r²SCAN predicts that the (110) surface plane of Nb5Sb4 (space group I4/m) has a r2SCAN molecular adsorption energy of NH3 of -1.06 eV.

r2SCAN+U gives BaSr3Ca4Co4(PO4)8 (space group P1) a ρ_calc of 3.89 g/cm³ and an E_hull (compound itself excluded from the hull) of 21 meV per atom.

r²SCAN gives LaPd (space group Cmcm) a shear elastic modulus of 18 GPa and an elastic modulus of 50 GPa.

r2SCAN+rVV10 predicts that CsErZnTe3 (space group Cmcm) has a ΔE_f of -1.29 eV/atom.

the study of doping limits (r2SCAN+rVV10, against HSE06's band edges) gives BiGaTeO6 (space group P-31c) a p-type Fermi-level pinning energy above the valence-band maximum of 0.60 eV.

r²SCAN predicts that Ti8C3N2 (space group C2/m) has a magnetization M of 0.00 μB per atom.

r²SCAN predicts that CrNi14Ga (space group P4/mmm) has a largest local moment of 2.63 Bohr magnetons, a magnetisation μ_0M of 0.35 T, an absolute value of the spin polarization at E_F of 70 % and an energy change from FM to the most stable non-FM ordering of -8 meV per magnetic atom.

r2SCAN+rVV10 predicts that NdOCl (space group P4/nmm) (remark: 4f moments left out) has a magnetization M of 0.00 μB per atom.

HSE06+D3 predicts that a neutral sulfur vacancy in Sr2Bi2S5 (space group Pnma) has a vacancy-induced change in total magnetic moment of 0.00 Bohr magnetons.

HSE06 gives Sc3VO6 (space group R-3) a calculated band gap of 2.92 eV.

r2SCAN+rVV10 predicts that CsYZnSe3 (space group Cmcm) has a shear elastic modulus of 19 GPa and an elastic modulus of 47 GPa.

r²SCAN gives TmMnGe (space group P-62m) (remark: 4f moments left out) a largest local moment of 3.75 Bohr magnetons, a magnetisation μ_0M of 0.00 T, an absolute value of the spin polarization at E_F of 0.00 % and an energy change from FM to the most stable non-FM ordering of -17 meV per magnetic atom.

r2SCAN+rVV10 gives Li2HgSnSe4 (space group Pc) a shear elastic modulus of 13 GPa and an elastic modulus of 33 GPa.

r²SCAN gives TcGaGe (space group I4/mmm) a bulk modulus B of 144 GPa.

r²SCAN gives Lu6Cu23 (space group Fm-3m) an RMS Fermi velocity v_F,rms of 3.97 10⁵ m/s, a Drude plasma frequency for E ∥ a of 3.93 eV, an ω_p (E ∥ b) of 3.93 eV and an ω_p,c of 3.93 eV.

r²SCAN predicts that the (10-10) surface plane of PmCu3 (space group P63/mmc) has an energy of adsorption of H2O (r²SCAN meta-GGA) of -0.89 eV, an energy of adsorption of NH3 (r²SCAN meta-GGA) of -0.92 eV and a r²SCAN relative adsorption energy ΔΔE_ads(H2O − NH3) of 0.023 eV.

HSE06+D3 gives La3In5O12 (space group Ia-3d) a ΔE_f of -2.40 eV/atom.

r2SCAN+U gives Na2CoGeO4 (space group Pmn21) a calculated band gap of 2.27 eV.

r²SCAN gives Sc4BSe3 (space group R-3m) a cell volume per atom of 19.2 Å^3/atom.

r²SCAN gives Ca4Zr4SnGe7O28 (space group P1) a ΔE_f of -2.66 eV/atom.

r2SCAN+rVV10 gives Co2FeSe4 (space group C2/m) a cell volume per atom of 16.9 Å^3/atom.

r²SCAN predicts that the (101) surface of Co14Al (space group P42/mnm) has a specific surface energy of 2.30 J m-2.

r2SCAN+U gives Ca8InCr7F40 (space group P-1) a ΔE_f of -3.54 eV/atom.

r²SCAN gives the (0001) surface plane of Ni2HfSi (space group P63/mmc) (remark: on the Hf side of (0001), next to Hf) an E_FS(H2S dissociation, adjacent fragments, r²SCAN) of -3.82 eV.